Task: estimate the HSE06 result for O at an interstitial site near the interface between (001)-oriented bixbyite In2O3 and an amorphous Al2O3 overlayer (2.7 Å into the amorphous Al2O3 from interface 2, bonded to 1 Al + 1 In + 1 O at charge +2, bonded to 3 Al at charge -2) (remark: one site in one model; one charge is only metastable; the defect moves or rebonds away from this site; not converged with the cell's size; its depth differs with its charge; this method missed its lab check).
Answer: defect level (-1/-2) above E_V of a-Al2O3 2.29 eV and trap level (-1/-2) below E_C of a-Al2O3 3.15 eV